{"formula": "H-terminated Si(100)-(2×1) (one H per dimer atom)", "case": "O atom (in C5H3F6O2; bonded to H and C; donating an H bond to O) of reacted hexafluoroacetylacetone (enol) (turned into C5H3F6O2 (with H from the slab, on Si)), surface coverage 0.85 nm⁻²", "xc": "r2SCAN ΔSCF on r2SCAN+rVV10 geometries", "remark": "not checked against measurements; other products may be lower", "core-level O 1s binding-energy shift (relative to O bonded to H and C in gaseous Hhfac) [eV]": -2.31, "initial-state part of the O 1s shift (relative to O bonded to H and C in gaseous Hhfac) [eV]": -1.26, "final-state (screening) part of the O 1s shift (relative to O bonded to H and C in gaseous Hhfac) [eV]": -1.05}
{"formula": "ZrCl4 on θ = 0.5 ML O (threefold hollows, 2×1) on W(110)", "case": "coverage 0.88 per nm², reacted: split into ZrCl3 (on O and W) and Cl (on W), 1 Zr-Cl bond opened", "xc": "r2SCAN+rVV10", "remark": "not checked against measurements; other products may be lower", "reactive adsorption energy from the gas (negative if exothermic) [eV]": -2.47}